First-principles data

[r2SCAN+D3(BJ)] F₂O₆P₂S (space group P3̄): harmonic average of the effective mass of holes over crystal directions = 4.310 mₑ
[PBEsol] AgCl₄H₂Rb (space group I222) (remark: doubtful): harmonic average of the effective mass of holes over crystal directions = 3.158 mₑ
[mBJ] Pb4CdTeSe4 (space group I4/m): harmonic average of the effective mass of holes over crystal directions = 0.387 mₑ
[PBEsol] AsGa₂InS₃ (space group Cm) (remark: doubtful): harmonic average of the effective mass of holes over crystal directions = 0.656 mₑ
[LDA] In2H2O2SeS (space group Pm) (remark: doubtful): harmonic average of the effective mass of holes over crystal directions = 0.424 mₑ
[optB88-vdW] Al₄As₂InSb₃ (space group R3m): harmonic average of the effective mass of holes over crystal directions = 0.149 mₑ
[WC] CdMg₃S₃Se (space group Pmm2) (remark: doubtful): harmonic average of the effective mass of holes over crystal directions = 0.577 mₑ
[PBEsol] Mg4ZnO5 (space group I4/m) (remark: doubtful): harmonic average of the effective mass of holes over crystal directions = 2.360 mₑ
[r2SCAN] Cl₆Fr₂KTl₃ (space group Amm2): harmonic average of the effective mass of holes over crystal directions = 0.856 mₑ
[PBEsol] Ag₃K₃P₂ (space group R3̄m): harmonic average of the effective mass of holes over crystal directions = 0.520 mₑ, modulus of rigidity (Hill average) = 12.35 GPa, modulus of elasticity (Hill average) = 32.44 GPa, elastic modulus C11 = 48.53 GPa, elastic modulus C12 = 14.29 GPa
[HSE06+D3(BJ)] W2Mo2SeS7 (space group P1): harmonic average of the effective mass of holes over crystal directions = 0.590 mₑ, modulus of rigidity (Hill average) = 56.59 GPa, modulus of elasticity (Hill average) = 135.8 GPa, maximum phonon frequency at Γ (simulation cell) = 478.6 1/cm, mixing energy relative to WMoSe₄ and WMoS₄ in the Cm structure = 2.067 meV per atom, isotropic Poisson ratio (VRH) = 0.200
[r2SCAN] SSe₇Sn₄ (space group P3m1): harmonic average of the effective mass of holes over crystal directions = 0.555 mₑ